Simulation summary

magnesite (MgCO3), ε_[1-100] = -1.5%, uniaxial; HSE06 hybrid DFT; calculated band gap 7.1 eV